[PET-OMat-S (machine-learned potential)] orthorhombic Cs₃RbPt₂Bi₄ in #38: elastic Debye temperature = 90.58 K
[HSE06] monoclinic Ge₂N₂O in #8, Ir dopant on a Ge site (Ir_Ge), 1 in 12: substitution energy = 5.00 eV